Formula & Space group & Case & Method & Remark & Result \\
\hline
ZnMgO2 & #115 & under uniaxial strain of -1% in the [001] direction & rigid-ion Morse (force field) & - & E_strain 0.132 meV atom⁻¹; stress along the uniaxial loading direction (positive for tension) -0.343 GPa \\
tungsten diphosphide & #36 & sheared by +4.5% between the [010] and [100] axes & MACE-MPA-0 (machine-learned potential) & - & E_strain 10.18 meV atom⁻¹; σ_shear 4.961 GPa \\
Sc2MgGeO6 & #164 & +1.6% biaxial strain parallel to (0001), zero out-of-plane strain & r2SCAN & doubtful & E_strain 5.643 meV atom⁻¹ \\
Al2InN3 & #164 & under uniaxial strain of +3% in the [1-100] direction & rMS-RPBEl & - & E_strain 8.684 meV atom⁻¹; stress along the uniaxial loading direction (positive for tension) 9.256 GPa \\
Sr4Te3 & #166 & under uniaxial strain of -1% in the [11-20] direction & r2SCAN & - & E_strain 0.489 meV atom⁻¹; stress along the uniaxial loading direction (positive for tension) -0.385 GPa \\
zirconia & #29 & -0.5% biaxial strain parallel to (010) & PET-OMat-S (machine-learned potential) & - & E_strain 0.642 meV atom⁻¹; average in-plane normal stress (+ tensile, − compressive) -1.809 GPa \\
zinc-blende cadmium selenide & - & +1.2% biaxial strain parallel to (110) & PBEsol+D3(BJ) & - & E_strain 1.942 meV atom⁻¹; average in-plane normal stress (+ tensile, − compressive) 0.955 GPa \\
Cu2NiSc3 & #65 & -3% biaxial strain parallel to (001) & PBEsol & doubtful & E_strain 13.66 meV atom⁻¹ \\
TaIrSi & F-43m & -4.5% uniaxial strain along [111], other dimensions held & BEEF-vdW & - & E_strain 42.08 meV atom⁻¹; stress along the uniaxial loading direction (positive for tension) -17.61 GPa \\
PtNi & R-3m & -0.5% biaxial strain in the (11-20) plane & SevenNet-l3i5 (machine-learned potential) & - & E_strain 0.726 meV atom⁻¹; average in-plane normal stress (+ tensile, − compressive) -1.725 GPa \\
rock-salt barium oxide & - & -0.5% biaxial strain parallel to (001) & PET-OMat-S (machine-learned potential) & - & E_strain 0.475 meV atom⁻¹; average in-plane normal stress (+ tensile, − compressive) -0.701 GPa \\
VCu3S3Se & #160 & under uniaxial strain of -0.75% in the [11-20] direction & r2SCAN+SOC & - & E_strain 0.213 meV atom⁻¹; stress along the uniaxial loading direction (positive for tension) -0.454 GPa \\
beryllium selenide & #136 & under uniaxial strain of +1% in the [001] direction & r2SCAN & - & E_strain 0.758 meV atom⁻¹; stress along the uniaxial loading direction (positive for tension) 1.361 GPa \\
akimotoite (magnesium metasilicate) & - & under uniaxial strain of +1.5% in the [1-100] direction & PBEsol & - & E_strain 2.188 meV atom⁻¹; stress along the uniaxial loading direction (positive for tension) 5.262 GPa \\
cinnabar (mercury sulfide) & - & +1% biaxial strain parallel to (0001) & PET-OMAD-S+D3(BJ) (machine-learned potential) & - & E_strain 0.626 meV atom⁻¹; average in-plane normal stress (+ tensile, − compressive) 0.459 GPa \\
TlScF6 & R-3 & +3.6% uniaxial strain along [0001], other dimensions held & TM & - & E_strain 2.377 meV atom⁻¹; stress along the uniaxial loading direction (positive for tension) 2.632 GPa \\